First-principles data

⅔ H + ⅓ Br on Si(111) at +2.5% strain
functional: LDA
E$_{grafting}$: -0.261 eV per site
depth of the valence band maximum below the vacuum level: 5.12 eV
electron affinity: 4.81 eV

F on diamond (111) at −1% strain
functional: LDA
E$_{grafting}$: 1.16 eV per site
depth of the valence band maximum below the vacuum level: 8.05 eV
electron affinity: 3.90 eV